PdNiSn4 (space group P21/c, No. 14) by HSE03 => average DOS within approximately ±0.4 eV of the Fermi level 0.308 states/eV per atom
HfZr2S3Se3 (space group R3), sheet, 2 layers by HSE06+D3 => electron effective mass 0.43 m0